Computed values

r2SCAN+rVV10 run on HfO2 in the polar orthorhombic phase (space group Pca2_1, No. 29) with uncompensated V_O on 3.12% of O sites, (001) film at 0% biaxial strain, Hf32O62 cell, uniform polarization reversal with oxygen crossing the cation planes, through Pbcm (remark: not checked against measurements) finished: polarization switching barrier = 148.1 meV per formula unit, total energy change on polarization reversal with the dopant configuration frozen = 0.0 meV per formula unit, switched charge density along c divided by two (P_s) = 66.9 μC/cm²